Computed values

compound; system; theory; remark; ETS(covered) − ETS(clean), both relative to the gas phase [eV]
elementary step CH3OH* → CH2OH* + H* on F-covered Rh(111) with 11.9 preadsorbed F atoms per nm²; lateral cell area: 1.01 nm²; optB88-vdW//rev-vdW-DF2; "the same calculation in rev-vdW-DF2 missed its lab check on clean surfaces' barriers; the barrier may be too high, as the path starts above the reactants' lowest state; only an estimate, as no saddle converged; it binds differently on the clean surface"; 0.05